{"formula": "α-cristobalite SiO2(101) with 4.9 single silanols per nm²", "case": "band of the bend of OH bonded to Ga and Si (one mode per cell) at the reacting site after the step O-H* + GaMe3 → O-GaMe2* + CH4, 1.6 nm² cell", "xc": "GGA-PBEsol", "remark": "such values missed their lab check in r2SCAN+rVV10; the product may have lower forms", "vibrational frequency in the harmonic approximation [1/cm]": 1072}
{"formula": "decomposition of surface-bound Ru(CH₃)Cl(CO)₃ to surface-bound RuCl(CO)₃ and CH₃ on aluminum-terminated RuAl(100)", "xc": "RPBE//rev-vdW-DF2", "remark": "this method puts whole depositions too far uphill", "reaction energy for separately adsorbed reactants and products [eV]": -0.80}
{"formula": "non-crystalline InGaZnO₄ formed by cooling at 270 kelvin per picosecond", "case": "O atom (bonded to 1 In and 2 Ga; 2.90 Å from the defect) at interstitial H (charge -1; as H on metal; nearest metals Ga at 1.6 Å, Zn at 2.3 Å, Zn at 2.5 Å, In at 3.1 Å and Ga at 3.1 Å)", "xc": "r2SCAN meta-GGA", "remark": "not checked against measurements; a learned potential made the glass; usually not the lowest form at this charge; without the cell's charged background, about 0.2 eV higher per unit of positive charge; with the core hole its sign may differ", "initial-state O 1s core-level binding energy shift relative to the O average in the defect-free film [eV]": -0.34, "change in the atom's initial-state O 1s binding energy on introducing the defect [eV]": -0.11}
{"formula": "gaseous Ru(CO)4(SMe2)", "case": "name: tetracarbonyl(dimethyl sulfide)ruthenium", "xc": "ωB97X-D3(BJ)", "vibrational zero-point energy [eV]": 3.047}
{"formula": "Hf₂Si₂O₅N₂ glass", "case": "reaction Hf-O + HF → Hf-F + H-O of one molecule with one Hf-O bond, at one 2.02 Å bond picked for a low transition state, with the attacked Hf bonded to 6 O, and the leaving O to 2 Hf at an angle of 104° to the bond", "xc": "PBE0-D3(BJ) on r2SCAN+rVV10 geometries", "remark": "a learned potential made the glass", "calculated gamma-point energy gap of the simulation cell before exposure to the molecule [eV]": 4.85}
{"formula": "bare Mo(110)", "case": "surface Mo atom (bonded to H and 10 Mo, and to 2 C of the adsorbate; 0.1 Å above the adsorbate-free surface's top heavy atom) beside reacted AlEt3 (split into C4H10Al (on Mo) and C2H5 (on Mo)), coverage 0.89 per nm²", "xc": "r2SCAN on r2SCAN+rVV10 geometries", "remark": "other products may be lower", "ground-state q_Bader(Mo) [e]": 0.21, "q_Bader(Mo) with the core hole (hole charge included) [e]": -0.22}
{"formula": "bare (0001) face of cobalt", "case": "reaction Mo(C6H6)2 → Mo(C6H6)* + C6H6*, 0.84 nm² cell", "xc": "RPBE//r2SCAN+rVV10", "remark": "not checked against measurements; a structure isn't fully relaxed", "ΔE_rxn (separated reactants → adsorbed products, surface annealed) [eV]": 0.04}
{"formula": "gallium(III) nitride", "case": "Mn substitutional on Ga (MnGa), charge -1, spin 5/2, about C3v symmetry, nucleus: Ga with 4 N at 1.90 to 1.96 Å, 3.19 Å from the atom with the most spin, mean of 6 alike", "xc": "r2SCAN on HSE06 geometries", "⁶⁹Ga nuclear quadrupole coupling eQV_zz/h [MHz]": -12.4, "atomic spin population (Voronoi partitioning) [electrons]": 0.011}
{"formula": "non-crystalline In–Ga–Zn oxide with [In]:[Ga]:[Zn] = 5:1:3", "case": "O atom (bonded to 2 In and 2 Zn; 3.23 Å from the defect) at an O vacancy (charge 0; the missing O was bonded to 3 In and 1 Ga; nearest metals In at 2.0 Å, In at 2.1 Å, In at 2.3 Å, Ga at 2.6 Å and In at 3.5 Å)", "xc": "r2SCAN meta-GGA", "remark": "not checked against measurements; a learned potential made the glass; it may ionize in a larger cell; with the core hole its sign may differ", "initial-state O 1s core-level binding energy shift relative to the O average in the defect-free film [eV]": -0.03, "change in the atom's initial-state O 1s binding energy on introducing the defect [eV]": 0.16}
{"formula": "monoclinic hafnium dioxide", "case": "N at an interstitial site (Nᵢ), net spin 1 μB at charge 0 and 0 μB at charge -1", "xc": "HSE06 hybrid DFT", "acceptor ionization energy (0/1−) [eV]": 2.59, "E_CBM - E(0/1−) [eV]": 3.13}
{"formula": "Ge in place of one Si atom 0.6 Å below the Si-terminated C54-TiSi2(111) surface", "case": "axes a < b < c", "xc": "r2SCAN+rVV10 on rescaled rev-vdW-DF2 geometries", "remark": "the same calculation in rev-vdW-DF2 missed its lab check on pure metals; the clean surface is partly reconstructed", "formation energy of substitutional Ge on the Si site (referenced to the elemental solids) [eV]": -0.09, "segregation energy ΔE_seg referenced to a like site 4.4 Å beneath the surface (negative values favour this site) [eV]": -0.38}
{"formula": "H at an interstitial site in amorphous In-Ga-Zn oxide (In:Ga:Zn = 1:4:1 at. ratio)", "case": "174-atom sample no. 1, Fermi level at the conduction band minimum, against ½H2", "xc": "r2SCAN meta-GGA", "remark": "a learned potential made the glass; not checked against measurements", "defect formation energy at the lowest-energy site, q = +1 [eV]": -0.76, "minimum formation energy across sites in the -1 charge state, excluding non-hydride configurations at -1 [eV]": 0.18}
{"formula": "a-SiCN:H with 39 at.% H (modeled as Si₃₆N₂₂C₂₈H₅₄)", "case": "reaction Si-N + H2O → Si-OH + H-N of one molecule with one Si-N bond, at one 1.77 Å bond picked for a low transition state, with the attacked Si bonded to 2 N and 2 C, and the leaving N to 1 H and 2 Si at angles of 116° and 118° to the bond, at the transition state", "xc": "r2SCAN+rVV10", "remark": "the glass is a bond-switching model; leaves out any barrier to the bond's final parting", "q_Bader(attacked Si) [e]": 2.91, "leaving N Bader charge [e]": -1.82, "Bader charge of the oxygen from the molecule [e]": -1.35, "Bader charge on the transferred H atom [e]": 0.58}
{"formula": "the reaction CH2NC(CH3)NC* → CHNC(CH3)NC* + H* on Ru(10-15)", "xc": "r2SCAN+rVV10//rev-vdW-DF2", "remark": "the same calculation in rev-vdW-DF2 missed its lab check", "activation energy (Ea) relative to the adsorbed reactant state [eV]": 0.62}
{"formula": "gaseous SnH3(OiPr)⁻", "case": "doublet, anion of: trihydrido(isopropoxo)tin", "xc": "ωB97X-D3(BJ)", "Hirshfeld atomic charge of Sn [e]": 0.04, "minimum q_Hirshfeld among terminal H ligands of the central Sn atom [e]": -0.20, "highest Hirshfeld (stockholder) charge on a single-atom hydrogen ligand of the tin center [e]": -0.15, "isopropoxide ligand charge (Hirshfeld) [e]": -0.52, "Hirshfeld spin population on the Sn atom": 0.60, "lowest spin population from Hirshfeld analysis for a terminal hydrogen attached to the tin centre": 0.01}
{"formula": "hcp hafnium metal", "sg": "P6₃/mmc, no. 194", "case": "r2SCAN structure", "xc": "LAK", "Sharvin conductance per unit area through the (0001) plane [×10¹⁵ S/m²]": 0.546, "Sharvin conductance per unit area through the (101̄0) plane [×10¹⁵ S/m²]": 0.503, "Sharvin conductance per unit area through the (112̄0) plane [×10¹⁵ S/m²]": 0.511, "Sharvin conductance per unit area through the (101̄1) plane [×10¹⁵ S/m²]": 0.511}